| crystal | space group | system | functional | remark | result |
|---|---|---|---|---|---|
| wurtzite zinc oxide | P6_3mc, No. 186 | substitutional nitrogen impurity at the oxygen site complexed with a substitutional sulfur impurity at the oxygen site (N_O–S_O), charge +2, spin 1/2, about C1 symmetry, nucleus: Zn with 3 O at 1.92 to 1.95 Å and 1 S at 2.33 Å, 3.24 Å from the atom with the most spin | HSE06 | - | quadrupole coupling eQVzz/h of ⁶⁷Zn 27.1 MHz; field-gradient asymmetry η 0.03; net spin on the atom (in its Voronoi cell) 0.006 electrons; net s spin on the atom (in its PAW sphere) -0.001 electrons; net d spin on the atom (in its PAW sphere) 0.005 electrons |
| zinc-blende gallium arsenide | - | substitutional silicon impurity at the arsenic site complexed with a substitutional zinc impurity at the gallium site (Si_As–Zn_Ga), charge -1, spin 1/2, about C3v symmetry, nucleus: Zn with 3 As at 2.43 Å and 1 Si at 2.55 Å, part of the defect, 2.55 Å from the atom with the most spin | PBEsol on HSE06 geometries | - | quadrupole coupling eQVzz/h of ⁶⁷Zn 12.2 MHz; net spin on the atom (in its Voronoi cell) 0.105 electrons |
| cubic indium oxide | - | substitutional titanium impurity at the indium site complexed with a substitutional zinc impurity at the indium site (Ti_In–Zn_In), charge +1, spin 1/2, on the In site with 6 O at a mean 2.19 Å and the In site with 6 O at a mean 2.19 Å, about C1 symmetry, nucleus: Zn with 4 O at 1.98 to 2.13 Å, part of the defect, 2.68 Å from the atom with the most spin | r²SCAN on HSE06 geometries | a lower, rearranged state exists | quadrupole coupling eQVzz/h of ⁶⁷Zn -8.49 MHz; net spin on the atom (in its Voronoi cell) 0.009 electrons |
| wurtzite aluminum nitride | - | substitutional zinc impurity at the aluminum site complexed with a substitutional zinc impurity at the aluminum site (Zn_Al–Zn_Al), charge +1, spin 3/2, about Cs symmetry, nucleus: Zn with 4 N at 1.93 to 2.17 Å, part of the defect, 2.17 Å from the atom with the most spin, mean of 2 alike | DD-PBE0 on HSE06 geometries | - | quadrupole coupling eQVzz/h of ⁶⁷Zn 39.4 MHz; net spin on the atom (in its Voronoi cell) 0.089 electrons |
| InGaZnO4 | P2/m | vacancy of O next to a vacancy of O, Ga and Zn ordered in rows, charge +1, spin 1/2, on the O site with 3 In and 1 Zn at a mean 2.12 Å and the O site with 3 In and 1 Zn at a mean 2.12 Å, about C2h symmetry, nucleus: Zn with 4 O at 1.93 to 2.17 Å, 3.75 Å from the atom with the most spin, mean of 2 alike | HSE06 | this charge is never the stable one | quadrupole coupling eQVzz/h of ⁶⁷Zn 31.5 MHz; field-gradient asymmetry η 0.07; net spin on the atom (in its Voronoi cell) 0.074 electrons; net s spin on the atom (in its PAW sphere) 0.004 electrons; net p spin on the atom (in its PAW sphere) 0.007 electrons; net d spin on the atom (in its PAW sphere) 0.005 electrons |